DFT results

1. InTiHf6 [#123]: r2SCAN optical reflectivity R at 450 nm 52 %, optical reflectivity R at 550 nm 58 %, optical reflectivity R at 633 nm 59 %, optical reflectivity R at 650 nm 61 %
2. ScHfSb [I4/mmm]: r2SCAN optical reflectivity R at 450 nm 38 %, optical reflectivity R at 550 nm 41 %, optical reflectivity R at 633 nm 48 %, optical reflectivity R at 650 nm 48 %
3. CaMgAu4 [C2/m]: r2SCAN optical reflectivity R at 450 nm 58 %, optical reflectivity R at 550 nm 70 %, optical reflectivity R at 633 nm 65 %, optical reflectivity R at 650 nm 64 %
4. AuLaSi [#71]: r2SCAN optical reflectivity R at 450 nm 40 %, optical reflectivity R at 550 nm 45 %, optical reflectivity R at 633 nm 44 %, optical reflectivity R at 650 nm 45 %
5. TiZrSbP [#186]: r2SCAN optical reflectivity R at 450 nm 46 %, optical reflectivity R at 550 nm 46 %, optical reflectivity R at 633 nm 49 %, optical reflectivity R at 650 nm 48 %
6. Zn4CuPdLa2 [#38]: r2SCAN optical reflectivity R at 450 nm 56 %, optical reflectivity R at 550 nm 62 %, optical reflectivity R at 633 nm 59 %, optical reflectivity R at 650 nm 58 %
7. AlPdNbTi [#99]: r2SCAN optical reflectivity R at 450 nm 51 %, optical reflectivity R at 550 nm 57 %, optical reflectivity R at 633 nm 59 %, optical reflectivity R at 650 nm 59 %
8. RhCoCaSi2 [#119]: r2SCAN optical reflectivity R at 450 nm 41 %, optical reflectivity R at 550 nm 46 %, optical reflectivity R at 633 nm 45 %, optical reflectivity R at 650 nm 47 %